First-principles data

With PBE, for the best-conducting or the mean polarisation, we obtain for BaIn3 (Pm-3m) (wavelength: 633, thickness: 10) an energy of the lowest plasmon for the best-conducting or the mean polarisation of 10.14 eV. With PBE, for the best-conducting or the mean polarisation, we obtain for ScPtAl (Pnma) (wavelength: 633, thickness: 10) an energy of the lowest plasmon for the best-conducting or the mean polarisation of 14.73 eV. With HSE06 hybrid DFT, we obtain for Zn4PtO5 (P42/mmc) a computed band gap of 0.43 eV. With HSE06 hybrid DFT, we obtain for LiTaN2 (I4_1/amd) a computed least direct gap of 1.01 eV. Calculations on AgScO2 (P6_3/mmc) with r2SCAN meta-GGA yield a density-of-states mass of the electrons of 0.79 mₑ, an electron mass in the lightest direction of 0.30 mₑ, an electron mass in the heaviest direction of 1.33 mₑ, an electrons' distance to the next band at their edge of 1.46 eV, a density-of-states mass of the holes of 7.04 mₑ and a hole mass in the lightest direction of 1.67 mₑ. With DFT (PBE), we obtain for CuZnTeI (P3m1) a volume of 29.1 Å³ per atom. Calculations on CaGaCl3 (R3c) with r2SCAN meta-GGA yield a formation energy of -1.92 eV per atom. Calculations on Pd2Te (P4/nmm) with r2SCAN, for the best-conducting or the mean polarisation yield an energy of the lowest plasmon for the best-conducting or the mean polarisation of 14.66 eV. With rev-vdW-DF2, we obtain for Ba2OS (P4/nmm) a formation energy of -2.38 eV per atom. With r2SCAN meta-GGA, we obtain for NaBaNiH3 (P6_3/mmc) a density of 4.26 g/cm³, an energy above competing phases of 43 meV/atom and a cohesive energy of 2.83 eV/atom. With HSE06 hybrid DFT, we obtain for BaHgO2 (R-3m) a computed least direct gap of 3.99 eV. Calculations on LiRaF3 (Pm-3m) with r2SCAN meta-GGA yield a density of 7.12 g/cm³ and a cohesive energy of 4.87 eV/atom. With r2SCAN+rVV10, we obtain for infinite-layer SrFeO2 a magnetic moment of 0.00 μB per atom. Calculations on Nb2O4(TeO3) (C2) with HSE06 hybrid DFT yield a computed band gap of 3.74 eV. Calculations on SrBe3P3 (Pm-3n) with DFT (PBEsol) yield a formation energy of -0.53 eV per atom. Calculations on PbBrCl (P3m1) with rev-vdW-DF2 yield a magnetic moment of 0.00 μB per atom.